First-principles data

crystal; symmetry; case; functional; remark; result; measured
N5Sc4Y; R-3m; -; GGA-PBEsol; -; formation energy -2.02 eV per atom; -
Cs2LiTe3; Cmcm; -; GGA-PBEsol; doubtful; density of states within about 0.4 eV of the Fermi level 0.418 states/eV per atom; -
AlIn5P6; Cm; uniaxial [001] strain of -3%; GGA-PBEsol; -; "longest distance from P to its first shell of neighbours 2.550 Å; mean transverse strain 0.833 %"; -
CrMo7N8; P3m1; -; MACE-MPA-0 (machine-learned potential); "doubtful; without LO-TO splitting"; highest zone-center phonon 670 cm⁻¹; -
MoSe4W; -; free-standing 2D crystal, +1.5% in-plane uniaxial strain perpendicular to the shortest lattice vector, other dimensions fixed; GFN1-xTB (tight binding); without LO-TO splitting; highest zone-center phonon 305 cm⁻¹; -
MoN4W2Zr; P2/m; -; SevenNet-0 (machine-learned potential); -; formation energy -0.60 eV per atom; -
AuPt; P-6m2; -; EAM (force field); -; volume 17.1 Å³ per atom; -
tetragonal BaO3Ti; P4mm; -; GGA-PBEsol; -; "lattice constant a 3.959 Å; lattice constant c 4.037 Å; density 6.119 g/cm³; mean distance to the nearest neighbour 2.089 Å; shortest distance from Ti to its first shell of neighbours 1.850 Å"; a = 4.01 Å, density 6.017 g/cm³ (theoretical (fully dense) density)
SnSi7C8; P3m1; -3% uniaxial strain along [0001]; PBE+D3; -; "energy relative to the unstrained cell 16.19 meV/atom; uniaxial stress, positive in tension -15.79 GPa"; -
NiSc3Si3; C2/m; -4.5% biaxial strain in (001), no Poisson relaxation; GGA-PBEsol; -; "mean distance to the nearest neighbour 2.429 Å; shortest distance from Ni to its first shell of neighbours 2.211 Å; longest distance from Ni to its first shell of neighbours 2.364 Å"; -
TiNb3Al2C2; P-3m1; -; GGA-PBEsol; -; density of states within about 0.4 eV of the Fermi level 0.376 states/eV per atom; -
K4SnTe4; P-43m; -; r2SCAN meta-GGA; -; calculated smallest direct gap 1.183 eV; -
B2 AlCo; Pm-3m; -; GGA-PBEsol; -; "density of states within about 0.2 eV of the Fermi level 0.417 states/eV per atom; largest spin moment on one atom 0.001 μB"; -
LaNaO6Ti2; Amm2; +2.4% biaxial strain parallel to (010); GGA-PBE; doubtful; hole mass (harmonic mean over directions) 1.282 m_e; -
MgO4Zn3; I-42m; -; TPSS; -; electron effective mass 0.21 electron masses; -
NbN; I41md; -; HSE06 hybrid DFT; -; calculated smallest direct gap 1.229 eV; -
GeO8Si2Sn; Imm2; -; GGA-PBEsol; -; "lattice constant a 6.179 Å; lattice constant b 6.321 Å; lattice constant c 5.761 Å; density 5.543 g/cm³; mean distance to the nearest neighbour 1.812 Å"; -
MoS4W; -; free-standing 2D crystal, isotropic in-plane strain of +2%; GGA-PBEsol; -; electron affinity 4.31 eV; -
GaP2Y; P3m1; -; r²SCAN+rVV10; -; volume 25.5 Å³ per atom; -
Al3As3Ga2P2; Cm; +1.2% biaxial strain parallel to (001); GGA-PBE; -; volume 22.8 Å³ per atom; -
C10Si8SnTa; R3m; -; PET-MAD-S 1.6 (machine-learned potential); without LO-TO splitting; highest zone-center phonon 920 cm⁻¹; -
AuLi2Tl; F-43m; -; GGA-PBEsol; -; "density of states within about 0.2 eV of the Fermi level 0.302 states/eV per atom; mean Fermi velocity 10.38 10⁵ m/s; Drude plasma energy (mean over directions) 7.098 eV; resistivity times mean free path, ρλ (mean over directions) 10.42 10⁻¹⁶ Ω m²"; -
Al4SSeTe2; P3m1; +3% biaxial strain in (0001), no Poisson relaxation; CHGNet 0.3.0+D3(BJ) (machine-learned potential); without LO-TO splitting; highest zone-center phonon 396 cm⁻¹; -
alpha-SiZr; Pnma; -0.8% biaxial strain parallel to (001); AM05; -; calculated band gap 0.00 eV; unstrained SiZr (B27, Pnma): band gap 0 eV (metallic, no gap)